Compound & Symmetry & Method & Average electron effective mass [mₑ] \\
\hline
trigonal CoO6PbPu & P-31c & r²SCAN+U & 14.00 \\